{"formula": "cubic barium metastannate", "case": "uniaxial strain ε = +0.5% along [111]", "xc": "vdW-DF2", "energy relative to the unstrained cell [meV/atom]": 0.232, "uniaxial stress, positive in tension [GPa]": 0.918}
{"formula": "indium(II) selenide", "case": "2D form, in-plane strain: +2%, biaxial", "xc": "PET-OMat-S (machine-learned potential)", "energy relative to the unstrained cell [meV/atom]": 4.355, "mean in-plane stress, positive in tension [N/m]": 0.582}
{"formula": "Sr2TiN2Br2", "sg": "I4/mmm", "case": "+1.6% uniaxial strain along [001]", "xc": "PBE", "energy relative to the unstrained cell [meV/atom]": 0.114, "uniaxial stress, positive in tension [GPa]": 0.111}
{"formula": "LaYNb2O8", "sg": "C2", "case": "+1.12% shear strain between [001] and [010]", "xc": "MACE-MPA-0 (machine-learned potential)", "energy relative to the unstrained cell [meV/atom]": 0.213, "shear stress [GPa]": 0.448}
{"formula": "titanium vanadium germanide (TiVGe4)", "sg": "F222", "case": "uniaxial strain ε = +1.6% along [100]", "xc": "PET-MAD-S 1.6 (machine-learned potential)", "energy relative to the unstrained cell [meV/atom]": 1.718, "uniaxial stress, positive in tension [GPa]": 2.224}
{"formula": "Ti2Hf2S4TeSe3", "case": "2D form, +1.5% uniaxial strain along the shortest lattice vector, other dimensions fixed", "xc": "PET-OMAD-S (machine-learned potential)", "energy relative to the unstrained cell [meV/atom]": 1.527, "uniaxial stress, positive in tension [N/m]": 0.894}
{"formula": "Al6N3PAs2", "sg": "Cm", "case": "uniaxial strain ε = -3% along [001]", "xc": "PBEsol", "energy relative to the unstrained cell [meV/atom]": 5.288, "uniaxial stress, positive in tension [GPa]": -3.647}
{"formula": "zinc telluride", "sg": "F-43m", "case": "+2.25% isotropic strain within the (001) plane", "xc": "PBEsol", "energy relative to the unstrained cell [meV/atom]": 5.358, "mean in-plane stress, positive in tension [GPa]": 1.381}
{"formula": "WMoO6", "sg": "Pmm2", "case": "-2% biaxial strain in the (010) plane", "xc": "PET-OMat-S (machine-learned potential)", "energy relative to the unstrained cell [meV/atom]": 15.57, "mean in-plane stress, positive in tension [GPa]": -9.330}
{"formula": "indium gallium selenide (In5GaSe6)", "case": "2D form, in-plane strain: +1.2%, biaxial", "xc": "LDA", "energy relative to the unstrained cell [meV/atom]": 2.367, "mean in-plane stress, positive in tension [N/m]": 0.913}
{"formula": "Sn3TiS4Se4", "sg": "P3m1", "case": "+1.5% isotropic strain within the (0001) plane", "xc": "PBE+D3(BJ)", "energy relative to the unstrained cell [meV/atom]": 4.136, "mean in-plane stress, positive in tension [GPa]": 1.914}
{"formula": "Cd3TeO6", "sg": "P21/c", "case": "+3% biaxial strain in the (010) plane, other dimensions held", "xc": "PBEsol", "energy relative to the unstrained cell [meV/atom]": 17.56, "mean in-plane stress, positive in tension [GPa]": 7.173}
{"formula": "W3MoO12", "sg": "P4mm", "case": "+1.6% biaxial strain in the (001) plane, other dimensions held", "xc": "PBE", "remark": "doubtful", "energy relative to the unstrained cell [meV/atom]": 10.49}
{"formula": "ordered Sn0.6Si0.4", "sg": "Cm", "case": "-1% isotropic strain within the (001) plane", "xc": "r²SCAN", "energy relative to the unstrained cell [meV/atom]": 2.148, "mean in-plane stress, positive in tension [GPa]": -1.206}
{"formula": "VTiSe2Te2", "case": "2D form, in-plane strain: -1%, biaxial", "xc": "PET-OMat-S (machine-learned potential)", "energy relative to the unstrained cell [meV/atom]": 1.441, "mean in-plane stress, positive in tension [N/m]": -0.641}
{"formula": "intermetallic MnFe2Ni9", "sg": "P-3m1", "case": "uniaxial strain ε = +0.75% along [1-100]", "xc": "SevenNet-0 (machine-learned potential)", "energy relative to the unstrained cell [meV/atom]": 0.345, "uniaxial stress, positive in tension [GPa]": 1.302}
{"formula": "periclase (magnesium monoxide)", "case": "-0.8% isotropic strain within the (111) plane", "xc": "PBE", "energy relative to the unstrained cell [meV/atom]": 1.658, "mean in-plane stress, positive in tension [GPa]": -3.155}
{"formula": "ordered InP0.5As0.5", "sg": "P-4m2", "case": "uniaxial strain ε = -1% along [001]", "xc": "GFN1-xTB (tight binding)", "energy relative to the unstrained cell [meV/atom]": 0.303, "uniaxial stress, positive in tension [GPa]": -0.353}
{"formula": "intermetallic Hf2ZrAl", "sg": "Pmm2", "case": "+1.6% isotropic strain within the (010) plane", "xc": "PET-MAD-S 1.6 (machine-learned potential)", "energy relative to the unstrained cell [meV/atom]": 6.220, "mean in-plane stress, positive in tension [GPa]": 2.821}
{"formula": "hafnium niobium oxide (HfNbO4)", "sg": "P-4m2", "case": "-1% isotropic strain within the (001) plane", "xc": "PBE", "energy relative to the unstrained cell [meV/atom]": 4.279, "mean in-plane stress, positive in tension [GPa]": -5.886}
{"formula": "AlB2N3", "sg": "Cm", "case": "+2% uniaxial strain along [001]", "xc": "PBEsol", "energy relative to the unstrained cell [meV/atom]": 1.367, "uniaxial stress, positive in tension [GPa]": 2.898}
{"formula": "potassium fluoride", "sg": "Fm-3m", "case": "+3.6% isotropic strain within the (111) plane", "xc": "PBE", "energy relative to the unstrained cell [meV/atom]": 6.657, "mean in-plane stress, positive in tension [GPa]": 1.628}
{"formula": "cadmium dichloride", "sg": "R-3m", "case": "+2% isotropic strain within the (0001) plane", "xc": "PBE+D3(BJ)", "energy relative to the unstrained cell [meV/atom]": 3.927, "mean in-plane stress, positive in tension [GPa]": 1.224}
{"formula": "Sn3SeTe2", "sg": "P-3m1", "case": "biaxially strained by +2.4% in the (0001) plane, cell otherwise fixed", "xc": "PBE", "energy relative to the unstrained cell [meV/atom]": 11.08, "mean in-plane stress, positive in tension [GPa]": 2.187}